Relaxed structures from a DFT study of these cases:
- B on Si's site with added H near the interface of SiO2 on Si(001) (model 3)
- B on Si's site near the interface of SiO2 on Si(001) (model 3)

They can include metastable forms and reference structures, such as a clean host or a free molecule. Learned potentials proposed many of the starting structures, and made any amorphous part.

A periodic cell (BH7O69Si132, charge +2), relaxed in r2SCAN:
209
Lattice="10.8886 0 0 0 10.8886 0 0.5359 0.1607 30.0152" pbc="T T T"
O 2.813 8.218 0.162
O 8.312 2.723 0.259
Si 1.28 1.27 0.649
Si 4.393 4.078 0.583
Si 1.668 7.116 0.586
Si 3.943 9.335 0.601
Si 7.25 1.565 0.749
Si 7.436 7.383 0.747
Si 9.139 9.088 0.714
Si 9.424 3.79 0.843
Si 2.826 5.412 1.832
Si 5.575 8.223 1.941
Si 2.827 0.058 1.952
Si 5.651 2.759 2.047
Si 8.293 5.534 1.975
Si 0.082 8.216 1.969
Si 8.307 10.846 2.085
Si 0.057 2.609 2.15
Si 4.201 6.785 3.237
Si 4.206 1.4 3.321
Si 1.472 4.106 3.293
Si 1.44 9.597 3.316
Si 6.939 4.183 3.374
Si 9.69 6.813 3.368
Si 6.829 9.591 3.393
Si 9.617 1.292 3.49
Si 2.832 8.181 4.63
Si 2.835 2.767 4.689
Si 8.266 2.766 4.747
Si 0.143 5.453 4.726
Si 5.532 5.502 4.722
Si 8.262 8.197 4.696
Si 5.516 0.065 4.763
Si 0.128 10.87 4.811
Si 1.484 6.853 6.046
Si 4.143 9.557 6.049
Si 1.468 1.417 6.075
Si 6.884 1.434 6.096
Si 4.173 4.14 6.063
Si 9.64 4.121 6.08
Si 6.891 6.869 6.071
Si 9.6 9.54 6.101
Si 2.808 0.039 7.439
Si 2.826 5.504 7.449
Si 8.258 5.491 7.429
Si 5.521 8.232 7.442
Si 10.991 8.185 7.438
Si 8.253 0.058 7.455
Si 5.534 2.796 7.455
Si 10.988 2.762 7.46
Si 4.151 1.438 8.771
Si 9.601 1.428 8.819
Si 1.45 4.142 8.791
Si 6.886 4.166 8.808
Si 4.163 6.885 8.817
Si 9.61 6.85 8.785
Si 1.424 9.586 8.789
Si 6.858 9.617 8.8
Si 8.232 8.223 10.123
Si 5.5 0.114 10.163
Si 10.97 0.055 10.173
Si 2.819 2.79 10.165
Si 8.241 2.807 10.195
Si 5.532 5.525 10.189
Si 10.968 5.485 10.155
Si 2.788 8.251 10.183
Si 1.457 1.431 11.508
Si 6.803 1.513 11.536
Si 4.149 4.17 11.541
Si 1.409 6.859 11.503
Si 6.89 6.903 11.526
Si 9.557 9.596 11.482
Si 4.12 9.677 11.517
Si 9.61 4.172 11.55
Si 10.883 8.182 12.828
Si 5.506 8.311 12.822
Si 8.143 10.954 12.795
Si 11.006 2.781 12.871
Si 8.254 5.544 12.923
Si 2.803 5.55 12.897
Si 2.792 0.125 12.964
Si 5.485 2.876 12.997
Si 9.553 1.395 14.081
Si 1.357 9.528 14.12
Si 4.179 6.972 14.187
Si 6.823 9.651 14.222
Si 1.481 4.121 14.273
Si 6.829 4.331 14.336
Si 9.526 6.952 14.322
Si 4.127 1.521 14.396
Si 10.8 10.79 15.419
Si 8.221 2.79 15.484
Si 2.764 8.291 15.525
Si 11.013 5.594 15.585
Si 5.508 0.102 15.672
Si 5.723 6.006 15.679
Si 8.042 8.257 15.667
Si 3.034 3.112 15.811
O 1.005 0.915 16.121
Si 10.13 3.66 16.404
Si 7.194 1.226 16.938
Si 4.237 4.796 16.927
Si 1.765 6.684 16.925
B 6.771 7.282 16.859
Si 4.045 9.631 16.924
Si 9.276 9.778 16.922
Si 0.794 2.052 17.251
O 2.277 2.702 17.262
O 8.316 0.139 17.414
O 2.956 5.703 17.453
H 7.419 6.549 17.559
H 3.178 10.505 17.766
Si 5.614 8.373 18.138
O 6.715 2.125 18.194
O 5.038 4.163 18.19
O 0.968 7.287 18.191
O 9.887 9.046 18.253
O 11.104 1.326 18.549
Si 6.32 3.519 18.937
O 7.582 4.544 18.978
O 9.454 6.515 19.006
Si 10.52 7.736 18.986
O 6.175 9.689 19.026
O 4.996 7.363 19.288
Si 8.809 5.245 19.817
H 9.861 4.239 19.968
Si 10.943 1.246 20.162
O 5.874 3.13 20.422
O 4.803 0.685 20.543
O 9.367 1.211 20.54
O 11.011 8.15 20.466
Si 5.787 10.28 20.503
O 0.762 2.569 20.699
O 0.73 10.759 20.699
Si 4.802 7.505 20.897
O 3.338 2.775 21.067
Si 4.818 2.175 21.202
O 8.303 5.791 21.246
O 7.119 10.814 21.215
O 3.279 7.111 21.291
O 5.093 9.052 21.307
O 1.765 4.885 21.372
Si 10.97 9.455 21.424
Si 8.612 0.268 21.633
Si 1.895 3.271 21.601
O 5.821 6.521 21.667
O 9.415 9.761 21.744
Si 2.521 6.035 22.223
Si 7.134 5.897 22.357
O 5.332 2.218 22.743
O 0.838 9.163 22.811
O 6.864 4.412 22.93
O 8.641 1.036 23.043
O 1.589 2.801 23.109
O 3.644 5.25 23.093
O 1.52 6.715 23.289
O 7.6 6.883 23.558
Si 6.102 3.243 23.741
H 1.859 3.333 23.865
Si 0.72 7.974 23.902
O 10.075 7.551 24.141
Si 8.104 1.126 24.553
O 7.114 2.394 24.668
Si 3.897 5.03 24.66
O 5.074 3.946 24.772
Si 8.658 7.118 24.755
O 7.324 10.64 24.931
O 2.548 4.361 25.284
O 1.335 8.461 25.306
O 4.231 6.441 25.355
O 9.378 1.383 25.521
O 8.804 5.698 25.542
O 5.572 8.717 25.745
O 8.132 8.272 25.784
H 2.813 10.478 25.766
Si 7.013 9.438 25.965
O 0.781 2.662 26.195
Si 4.639 7.577 26.429
Si 2.169 9.319 26.392
Si 2.046 3.571 26.601
Si 10.188 2.175 26.659
Si 9.037 5.117 27.024
O 3.312 8.314 27.003
O 9.381 3.528 27.069
O 3.235 2.643 27.176
O 5.442 4.125 27.435
O 6.996 10.124 27.451
O 5.465 6.808 27.608
O 1.163 9.866 27.557
O 5.424 1.415 27.714
O 1.714 4.685 27.719
O 10.272 5.975 27.667
O 10.402 1.113 27.878
Si 4.641 2.809 27.941
O 7.707 5.368 27.907
Si 6.118 5.425 28.136
Si 6.191 0.2 28.462
Si 11.074 10.685 28.545
Si 0.632 5.507 28.574
O 9.944 9.68 29.159
O 1.405 6.744 29.277
H 7.676 7.322 29.332
O 5.116 10.187 29.286
O 7.232 0.906 29.481
O 4.397 3.106 29.534
H 2.312 2.356 29.64
O 10.919 4.5 29.68
O 5.824 5.318 29.744
O 0.981 0.259 29.887

A periodic cell (BH7O69Si132, charge +1, net moment 1 μB), relaxed in r2SCAN:
209
Lattice="10.8886 0 0 0 10.8886 0 0.5359 0.1607 30.0152" pbc="T T T"
O 8.337 2.706 0.238
O 2.823 8.189 0.154
Si 4.371 4.086 0.647
Si 1.674 7.099 0.604
Si 3.938 9.312 0.619
Si 1.281 1.234 0.688
Si 7.255 1.571 0.748
Si 7.446 7.348 0.727
Si 9.132 9.062 0.704
Si 9.463 3.751 0.84
Si 2.809 5.399 1.851
Si 8.324 5.502 1.939
Si 0.084 8.195 1.95
Si 5.584 8.187 1.913
Si 2.836 0.022 1.963
Si 5.67 2.749 2.045
Si 8.302 10.823 2.05
Si 0.067 2.579 2.166
Si 4.219 6.75 3.224
Si 4.231 1.365 3.308
Si 1.484 4.069 3.299
Si 9.712 6.773 3.343
Si 1.452 9.553 3.313
Si 6.981 4.15 3.358
Si 6.844 9.552 3.361
Si 9.627 1.236 3.475
Si 2.85 8.132 4.601
Si 8.276 8.155 4.648
Si 2.856 2.722 4.663
Si 8.289 2.716 4.715
Si 0.154 5.413 4.706
Si 5.552 5.456 4.68
Si 5.537 10.904 4.733
Si 0.137 10.822 4.784
Si 1.492 1.359 6.035
Si 4.207 4.082 6.025
Si 9.67 4.055 6.047
Si 1.515 6.795 6.019
Si 6.916 6.813 6.015
Si 4.176 9.489 6.01
Si 6.916 1.373 6.062
Si 9.623 9.477 6.063
Si 5.558 2.732 7.402
Si 11.017 2.695 7.415
Si 2.858 5.437 7.402
Si 8.274 5.43 7.352
Si 11.012 8.124 7.387
Si 5.555 8.157 7.393
Si 2.831 10.856 7.37
Si 8.283 10.879 7.409
Si 4.185 1.342 8.693
Si 1.495 4.06 8.74
Si 6.929 4.097 8.736
Si 9.631 6.768 8.705
Si 1.468 9.511 8.727
Si 6.909 9.522 8.746
Si 9.645 1.345 8.775
Si 4.212 6.795 8.77
Si 2.857 2.679 10.086
Si 8.273 2.739 10.109
Si 5.583 5.428 10.131
Si 10.978 5.406 10.053
Si 8.287 8.132 10.067
Si 2.826 8.169 10.105
Si 5.525 10.9 10.068
Si 11.025 10.861 10.117
Si 6.841 1.402 11.41
Si 4.223 4.015 11.446
Si 1.429 6.766 11.383
Si 9.652 9.474 11.421
Si 4.169 9.577 11.444
Si 1.515 1.334 11.464
Si 9.664 4.076 11.464
Si 6.945 6.807 11.469
Si 8.23 10.893 12.63
Si 2.782 5.37 12.68
Si 5.547 8.218 12.747
Si 11.047 2.697 12.793
Si 8.32 5.44 12.837
Si 10.993 8.085 12.798
Si 5.528 2.684 12.917
Si 2.85 10.903 12.906
Si 4.122 6.773 13.926
Si 9.592 1.294 13.971
Si 1.479 9.432 14.135
Si 6.939 9.614 14.065
Si 1.538 4.042 14.159
Si 6.932 4.102 14.18
Si 9.643 6.809 14.245
Si 4.173 1.341 14.396
Si 5.663 5.732 15.305
Si 10.815 10.701 15.328
Si 8.373 2.684 15.41
Si 11.088 5.409 15.511
Si 2.898 8.091 15.471
Si 8.116 8.16 15.459
Si 3.023 2.972 15.722
Si 5.66 10.88 15.679
O 0.92 0.836 16.137
B 6.502 7.283 16.209
Si 5.044 8.68 16.307
Si 10.047 3.695 16.705
Si 4.238 4.666 16.759
Si 9.27 9.696 16.804
Si 7.316 1.236 16.907
Si 1.779 6.545 16.856
Si 0.733 2.029 17.213
O 2.26 2.604 17.174
H 6.719 6.844 17.287
O 3.021 5.609 17.384
O 8.345 10.94 17.403
H 9.525 4.117 18.023
H 4.724 8.228 18.038
O 5.05 4.097 18.054
O 9.983 9.014 18.111
O 6.897 2.202 18.172
O 1.006 7.16 18.158
O 11.12 1.317 18.572
Si 6.334 3.567 18.864
Si 10.578 7.736 18.902
O 7.426 4.78 18.98
O 9.442 6.57 18.994
O 6.975 7.418 19.262
Si 5.597 8.246 19.33
O 5.849 9.854 19.488
Si 7.99 6.178 19.589
Si 10.901 1.364 20.165
O 5.848 3.19 20.352
O 11.041 8.25 20.367
O 9.322 1.343 20.586
O 0.693 2.735 20.647
O 0.666 10.89 20.774
O 4.595 0.882 20.867
O 3.279 3.117 20.999
Si 5.617 10.538 20.96
Si 4.716 2.458 21.243
O 8.106 6.091 21.196
O 1.634 5.097 21.428
Si 4.725 7.803 21.413
Si 10.888 9.525 21.353
O 7.021 0.228 21.469
Si 1.798 3.468 21.558
O 3.186 7.344 21.586
O 9.298 9.804 21.577
Si 8.603 0.378 21.68
O 5.015 9.345 21.918
O 5.703 6.729 22.127
Si 2.404 6.155 22.375
Si 7.149 6.087 22.495
O 5.208 2.592 22.776
O 0.7 9.206 22.761
O 1.526 2.909 23.044
O 7.024 4.551 22.968
O 8.815 0.997 23.152
O 3.531 5.292 23.159
O 1.419 6.797 23.472
O 7.757 7.028 23.648
H 1.935 3.319 23.814
Si 6.162 3.44 23.764
Si 0.721 8.16 23.984
O 10.129 7.79 24.461
Si 8.094 1.141 24.584
O 7.107 2.423 24.582
Si 3.882 5.097 24.715
O 5.236 4.241 24.818
Si 8.708 7.236 24.93
O 7.265 10.667 24.919
O 1.518 8.809 25.211
O 2.635 4.228 25.289
O 4.04 6.534 25.418
O 8.85 5.78 25.636
O 9.27 1.396 25.659
O 5.52 8.74 25.736
O 8.07 8.334 25.939
Si 6.94 9.494 25.994
H 2.962 10.717 26.016
O 0.717 2.657 26.177
Si 4.568 7.643 26.472
Si 2.239 9.524 26.463
Si 1.979 3.562 26.605
Si 10.143 2.206 26.734
O 9.37 3.58 27.127
Si 8.982 5.155 27.116
O 3.297 8.439 27.081
O 3.09 2.635 27.316
O 6.907 10.206 27.449
O 5.252 4.169 27.473
O 1.584 4.786 27.571
O 5.397 6.84 27.619
O 1.132 9.966 27.564
O 5.333 1.461 27.744
O 7.579 5.328 27.879
O 10.139 6.024 27.87
O 10.387 1.181 27.97
Si 4.523 2.828 28.024
Si 6.003 5.439 28.156
Si 6.121 0.256 28.492
Si 0.595 5.513 28.608
Si 11.039 10.721 28.598
O 9.917 9.676 29.142
O 1.419 6.72 29.288
H 7.686 7.287 29.311
O 5.075 10.213 29.307
O 7.195 0.958 29.465
H 2.289 2.279 29.637
O 4.347 3.104 29.617
O 11.012 4.41 29.682
O 5.758 5.335 29.763
O 0.934 0.227 29.959

A periodic cell (BH7O69Si132), relaxed in r2SCAN:
209
Lattice="10.8886 0 0 0 10.8886 0 0.5359 0.1607 30.0152" pbc="T T T"
O 8.305 2.741 0.243
O 2.812 8.227 0.154
Si 4.384 4.092 0.631
Si 1.671 7.128 0.621
Si 3.935 9.344 0.631
Si 1.289 1.278 0.692
Si 9.145 9.098 0.744
Si 7.249 1.585 0.775
Si 7.44 7.4 0.766
Si 9.42 3.794 0.861
Si 2.814 5.422 1.839
Si 5.569 8.235 1.941
Si 2.832 0.065 1.972
Si 8.3 5.544 1.973
Si 0.086 8.222 1.978
Si 5.657 2.775 2.058
Si 8.301 10.862 2.079
Si 10.923 2.611 2.161
Si 4.199 6.792 3.25
Si 4.207 1.416 3.34
Si 1.462 4.109 3.301
Si 1.435 9.607 3.341
Si 6.947 4.199 3.392
Si 9.687 6.821 3.379
Si 6.825 9.605 3.394
Si 9.607 1.29 3.513
Si 2.827 8.186 4.62
Si 2.826 2.779 4.685
Si 8.264 2.773 4.741
Si 0.136 5.459 4.722
Si 5.524 5.509 4.715
Si 8.25 8.211 4.682
Si 5.514 0.073 4.758
Si 0.118 10.882 4.813
Si 1.481 6.858 6.046
Si 4.144 9.555 6.043
Si 1.464 1.426 6.079
Si 6.881 1.442 6.097
Si 4.166 4.147 6.067
Si 9.641 4.119 6.082
Si 6.883 6.88 6.066
Si 9.59 9.544 6.104
Si 2.804 0.04 7.405
Si 8.243 0.064 7.443
Si 5.522 2.803 7.434
Si 2.815 5.512 7.437
Si 8.251 5.499 7.393
Si 5.513 8.238 7.434
Si 10.977 8.191 7.416
Si 10.984 2.768 7.453
Si 4.15 1.424 8.745
Si 9.596 1.426 8.817
Si 1.447 4.146 8.794
Si 6.889 4.174 8.778
Si 9.604 6.843 8.761
Si 4.154 6.884 8.816
Si 1.428 9.585 8.763
Si 6.857 9.617 8.802
Si 5.482 0.118 10.14
Si 2.821 2.774 10.125
Si 10.943 5.491 10.13
Si 8.239 8.216 10.097
Si 10.978 10.939 10.137
Si 8.228 2.824 10.158
Si 5.537 5.524 10.153
Si 2.763 8.253 10.163
Si 1.454 1.428 11.484
Si 6.803 1.517 11.503
Si 4.181 4.134 11.489
Si 9.598 4.17 11.538
Si 1.381 6.853 11.492
Si 6.891 6.899 11.508
Si 9.596 9.562 11.45
Si 4.111 9.667 11.5
Si 8.194 0.08 12.683
Si 11.002 2.788 12.829
Si 2.79 5.485 12.781
Si 5.505 8.314 12.784
Si 2.763 0.116 12.931
Si 8.233 5.541 12.91
Si 10.864 8.161 12.868
Si 5.495 2.873 12.991
Si 9.537 1.399 14.02
Si 4.141 6.902 14.05
Si 1.361 9.522 14.148
Si 6.873 9.712 14.11
Si 1.472 4.151 14.202
Si 4.099 1.505 14.358
Si 6.862 4.308 14.372
Si 9.483 6.908 14.371
Si 2.816 8.23 15.448
Si 10.746 10.807 15.383
Si 8.343 2.79 15.474
Si 5.556 0.137 15.574
Si 10.997 5.496 15.557
Si 5.627 6.002 15.624
Si 7.934 8.294 15.642
Si 2.982 3.091 15.736
O 0.935 0.907 16.129
B 6.232 7.697 16.634
Si 4.68 9.102 16.575
Si 10.051 3.735 16.78
Si 4.136 4.784 16.848
Si 1.715 6.673 16.815
Si 7.192 1.305 16.852
Si 9.2 9.797 16.887
Si 0.755 2.071 17.236
O 2.273 2.659 17.21
O 2.878 5.688 17.427
O 8.123 10.948 17.514
H 4.193 9.444 17.946
O 6.732 2.222 18.139
H 9.57 4.106 18.128
O 4.909 4.156 18.149
O 0.941 7.366 18.076
O 9.815 9.108 18.263
O 11.166 1.274 18.568
Si 6.348 7.633 18.584
H 7.095 10.053 18.665
Si 6.244 3.6 18.847
O 7.397 4.757 18.913
Si 10.527 7.788 18.905
O 9.45 6.565 18.952
O 6.48 9.505 19.228
O 4.987 7.3 19.447
Si 7.967 6.183 19.513
Si 10.946 1.216 20.154
O 5.838 3.204 20.355
O 11.046 8.152 20.397
O 4.93 0.703 20.473
O 9.359 1.129 20.541
Si 5.843 10.277 20.638
O 0.699 2.554 20.749
O 0.749 10.755 20.749
O 3.311 2.687 21.021
Si 4.7 7.515 21.028
Si 4.837 2.211 21.135
O 8.103 6.045 21.133
O 5.014 9.091 21.325
O 1.771 4.84 21.373
O 3.173 7.146 21.379
Si 11.007 9.411 21.403
O 7.136 10.773 21.422
Si 1.888 3.223 21.594
Si 8.681 0.217 21.7
O 9.444 9.687 21.747
O 5.684 6.61 21.918
Si 2.457 5.992 22.267
Si 7.092 5.981 22.397
O 5.359 2.268 22.674
O 0.879 9.088 22.782
O 6.927 4.446 22.871
O 8.791 0.977 23.105
O 1.651 2.759 23.118
O 3.608 5.224 23.107
O 1.436 6.625 23.34
O 7.618 6.904 23.612
Si 6.152 3.274 23.678
H 1.944 3.287 23.868
Si 0.718 7.952 23.922
O 10.063 7.606 24.192
Si 8.146 1.119 24.574
O 7.163 2.396 24.575
O 5.145 3.982 24.724
Si 3.924 5.024 24.669
Si 8.663 7.141 24.819
O 7.329 10.65 24.938
O 2.604 4.321 25.302
O 4.24 6.451 25.34
O 1.375 8.462 25.292
O 9.37 1.391 25.586
O 8.821 5.715 25.58
O 5.574 8.727 25.736
O 8.127 8.294 25.836
H 2.826 10.481 25.777
Si 7.004 9.461 25.996
O 0.78 2.679 26.199
Si 4.647 7.582 26.43
Si 2.177 9.326 26.406
Si 2.048 3.577 26.63
Si 10.202 2.189 26.71
O 3.319 8.314 27
O 9.391 3.543 27.094
Si 9.039 5.129 27.071
O 3.213 2.638 27.223
O 5.4 4.142 27.433
O 1.151 9.87 27.541
O 6.973 10.155 27.462
O 5.476 6.812 27.594
O 5.415 1.432 27.718
O 1.697 4.728 27.695
O 10.259 5.998 27.71
O 10.435 1.128 27.912
O 7.685 5.353 27.911
Si 4.627 2.818 27.981
Si 6.098 5.424 28.157
Si 6.174 0.224 28.498
Si 0.632 5.521 28.61
Si 11.094 10.685 28.578
O 9.959 9.689 29.173
O 1.409 6.754 29.294
H 7.683 7.344 29.346
O 5.097 10.204 29.296
O 7.224 0.937 29.486
O 4.402 3.116 29.562
H 2.307 2.373 29.681
O 10.929 4.478 29.677
O 5.801 5.329 29.75
O 1.037 0.25 29.885

A periodic cell (BH7O69Si132), relaxed in r2SCAN:
209
Lattice="10.8886 0 0 0 10.8886 0 0.5359 0.1607 30.0152" pbc="T T T"
O 2.808 8.234 0.146
O 8.3 2.748 0.243
Si 4.389 4.094 0.634
Si 1.667 7.135 0.613
Si 3.929 9.353 0.625
Si 1.288 1.291 0.681
Si 9.149 9.107 0.747
Si 7.249 1.591 0.78
Si 7.443 7.41 0.767
Si 9.413 3.804 0.862
Si 2.815 5.431 1.833
Si 5.569 8.248 1.936
Si 2.829 0.077 1.966
Si 8.302 5.556 1.977
Si 0.091 8.232 1.979
Si 5.661 2.783 2.065
Si 8.307 10.873 2.082
Si 10.924 2.622 2.155
Si 4.201 6.804 3.245
Si 4.207 1.425 3.34
Si 1.465 4.12 3.298
Si 1.44 9.62 3.34
Si 6.95 4.211 3.395
Si 9.692 6.834 3.382
Si 6.828 9.617 3.393
Si 9.613 1.304 3.515
Si 2.835 8.202 4.618
Si 2.832 2.795 4.685
Si 8.273 2.791 4.742
Si 0.145 5.474 4.722
Si 5.53 5.527 4.715
Si 8.257 8.227 4.684
Si 5.521 0.088 4.758
Si 0.127 10.899 4.813
Si 1.492 6.875 6.046
Si 4.153 9.571 6.043
Si 1.473 1.443 6.081
Si 6.89 1.46 6.096
Si 9.651 4.136 6.083
Si 4.174 4.165 6.067
Si 6.891 6.896 6.067
Si 9.6 9.562 6.103
Si 2.817 0.059 7.407
Si 8.258 0.088 7.442
Si 5.535 2.824 7.433
Si 2.83 5.535 7.438
Si 8.262 5.519 7.394
Si 10.99 8.211 7.415
Si 5.526 8.258 7.436
Si 10.996 2.788 7.455
Si 4.166 1.444 8.745
Si 9.611 1.448 8.823
Si 1.462 4.17 8.792
Si 6.902 4.194 8.78
Si 4.17 6.907 8.822
Si 9.617 6.865 8.761
Si 1.442 9.606 8.765
Si 6.874 9.641 8.798
Si 5.505 0.144 10.139
Si 10.997 0.073 10.143
Si 2.838 2.799 10.12
Si 10.961 5.516 10.128
Si 8.257 8.245 10.095
Si 8.244 2.849 10.164
Si 5.558 5.549 10.158
Si 2.78 8.281 10.169
Si 1.479 1.455 11.484
Si 6.823 1.54 11.512
Si 4.197 4.157 11.486
Si 9.62 4.199 11.538
Si 1.395 6.88 11.495
Si 6.916 6.931 11.509
Si 9.612 9.587 11.456
Si 4.137 9.698 11.502
Si 8.216 0.105 12.696
Si 11.016 2.807 12.825
Si 2.807 5.51 12.777
Si 5.526 8.34 12.789
Si 2.804 0.16 12.933
Si 8.273 5.589 12.911
Si 10.885 8.192 12.877
Si 5.514 2.906 12.991
Si 9.566 1.42 14.031
Si 4.157 6.921 14.048
Si 1.399 9.565 14.128
Si 6.891 9.734 14.12
Si 1.484 4.175 14.192
Si 6.894 4.349 14.344
Si 4.132 1.548 14.386
Si 9.515 6.947 14.404
Si 8.353 2.838 15.449
Si 2.838 8.269 15.433
Si 10.791 10.819 15.384
Si 5.599 0.173 15.594
Si 11.038 5.507 15.576
Si 5.662 6.022 15.605
Si 7.944 8.333 15.676
Si 2.969 3.134 15.751
O 0.953 0.927 16.166
B 6.23 7.706 16.642
Si 4.701 9.138 16.564
Si 10.049 3.757 16.786
Si 4.17 4.818 16.831
Si 1.756 6.717 16.821
Si 7.253 1.346 16.851
Si 9.238 9.844 16.895
O 2.256 2.724 17.226
Si 0.75 2.094 17.266
O 8.309 0.219 17.431
O 3.02 5.853 17.504
H 4.177 9.45 17.931
O 6.754 2.269 18.115
H 9.549 4.15 18.121
O 0.946 7.349 18.091
O 4.908 4.199 18.156
O 9.872 9.142 18.26
O 11.201 1.312 18.617
Si 6.4 7.793 18.593
Si 6.236 3.609 18.851
O 9.395 6.606 18.92
H 4.135 6.769 18.862
Si 10.516 7.792 18.896
O 7.365 4.784 18.952
O 6.38 9.32 19.269
O 4.832 7.201 19.414
Si 7.922 6.223 19.518
Si 10.912 1.147 20.183
O 5.79 3.167 20.334
O 4.966 0.627 20.431
O 11.034 8.088 20.403
O 9.318 1.014 20.514
Si 5.828 10.148 20.568
O 0.731 10.677 20.74
O 0.637 2.443 20.896
O 3.285 2.562 20.995
Si 4.831 2.12 21.1
O 8.094 6.079 21.141
Si 4.588 7.485 21.088
O 4.869 9.047 21.319
O 1.751 4.709 21.437
O 3.075 7.043 21.362
Si 10.994 9.344 21.414
O 7.096 10.603 21.439
Si 1.895 3.088 21.652
Si 8.63 10.997 21.678
O 5.653 6.579 21.846
O 9.439 9.605 21.778
Si 2.396 5.895 22.306
Si 7.064 5.967 22.38
O 5.351 2.219 22.643
O 6.885 4.428 22.825
O 0.886 9.011 22.784
O 8.748 0.916 23.061
O 3.609 5.22 23.129
O 1.784 2.631 23.192
O 1.373 6.539 23.364
Si 6.138 3.237 23.639
O 7.536 6.883 23.622
H 2.009 3.212 23.925
Si 0.672 7.888 23.928
O 10.004 7.574 24.156
Si 8.145 1.1 24.539
O 7.172 2.386 24.532
O 5.142 3.936 24.706
Si 3.94 4.999 24.686
Si 8.612 7.12 24.81
O 7.323 10.647 24.951
O 2.614 4.316 25.324
O 4.28 6.426 25.345
O 1.314 8.381 25.312
O 9.387 1.395 25.527
O 8.783 5.696 25.568
O 5.555 8.736 25.749
H 2.778 10.411 25.71
O 8.101 8.278 25.832
Si 6.993 9.459 26.003
O 0.78 2.682 26.205
Si 4.647 7.572 26.435
Si 2.142 9.276 26.386
Si 2.05 3.57 26.648
Si 10.194 2.178 26.679
O 3.296 8.279 26.984
O 9.373 3.525 27.072
Si 9.029 5.112 27.057
O 3.214 2.627 27.237
O 5.389 4.152 27.429
O 1.142 9.854 27.527
O 6.976 10.148 27.473
O 5.48 6.82 27.606
O 5.432 1.44 27.712
O 1.707 4.721 27.715
O 10.264 5.979 27.674
O 10.412 1.105 27.873
O 7.686 5.345 27.915
Si 4.633 2.819 27.983
Si 6.099 5.426 28.161
Si 6.176 0.227 28.5
Si 0.625 5.524 28.603
Si 11.09 10.682 28.56
O 9.963 9.691 29.175
O 1.392 6.764 29.289
H 7.694 7.349 29.346
O 5.086 10.214 29.289
O 7.222 0.934 29.497
O 4.419 3.112 29.565
H 2.313 2.4 29.687
O 10.909 4.491 29.67
O 1.043 0.275 29.85
O 5.807 5.329 29.753
